With r²SCAN+rVV10, we obtain for a free-standing (001) film of 6 cation layers cut from monoclinic (P21/c) Hf0.5Zr0.5O2 (Hf and Zr in alternate planes, in-plane lattice relaxed, with areas as cut, bare) (remark: not checked against measurements; the film left that phase as it relaxed, and what it became depends on the search) a mean bond length of surface oxygen with 2 cation neighbours of 1.98 Å, an average net atomic charge (Bader) of surface oxygen with 2 cation neighbors of -1.24 e, a mean bond length of surface oxygen with 4 cation neighbours of 2.22 Å and an average net atomic charge (Bader) of surface oxygen with 4 cation neighbors of -1.37 e.
With r²SCAN+rVV10, we obtain for a vacuum-separated HfO$_2$ (-101) slab containing 5 cation layers and constructed from the monoclinic structure (space group P21/c) (unpassivated) (remark: not checked against measurements) a mean bond length of surface oxygen with 2 cation neighbours of 2.01 Å, an average net atomic charge (Bader) of surface oxygen with 2 cation neighbors of -1.27 e, a mean bond length of surface oxygen with 3 cation neighbours of 2.11 Å and an average net atomic charge (Bader) of surface oxygen with 3 cation neighbors of -1.30 e.